crystal, space group, method, formation energy per atom [eV/atom]
ordered Sn₀.₂₅Ge₀.₇₅Te, "Pm-3m, #221", DFT (PBEsol), -0.1